First-principles data

With r2SCAN+rVV10, we obtain for Bi4GeTe7 (P-3m1) a percent a-axis strain at 1% volumetric strain of 0.18 and a % change in c per 1% change in cell volume of 0.64. Calculations on Nb$_{2}$BN (#63) with r2SCAN meta-GGA yield a percent a-axis strain at 1% volumetric strain of 0.34, a percent change in lattice parameter b per 1% change in volume of 0.34 and a % change in c per 1% change in cell volume of 0.31. With r2SCAN+U, we obtain for SrNi$_{2}$Fe(PO$_{4}$)$_{3}$ (#74) a percent a-axis strain at 1% volumetric strain of 0.29, a percent change in lattice parameter b per 1% change in volume of 0.34 and a % change in c per 1% change in cell volume of 0.38. Calculations on Si$_{2}$(CN$_{2}$)N$_{2}$ (#41) with r2SCAN meta-GGA yield a percent a-axis strain at 1% volumetric strain of 0.53, a percent change in lattice parameter b per 1% change in volume of 0.04 and a % change in c per 1% change in cell volume of 0.43. With r2SCAN meta-GGA, we obtain for TiAl3-type VPd$_{3}$ a percent a-axis strain at 1% volumetric strain of 0.33 and a % change in c per 1% change in cell volume of 0.34. With r2SCAN meta-GGA, we obtain for niobium tin carbide MAX phase a percent a-axis strain at 1% volumetric strain of 0.37 and a % change in c per 1% change in cell volume of 0.27. With r2SCAN+rVV10, we obtain for Ca3BiP (Pnma) a percent a-axis strain at 1% volumetric strain of 0.30, a percent change in lattice parameter b per 1% change in volume of 0.32 and a % change in c per 1% change in cell volume of 0.38. Calculations on orthorhombic La$_{2}$TiO$_{5}$ with r2SCAN meta-GGA yield a percent a-axis strain at 1% volumetric strain of 0.34, a percent change in lattice parameter b per 1% change in volume of 0.20 and a % change in c per 1% change in cell volume of 0.46.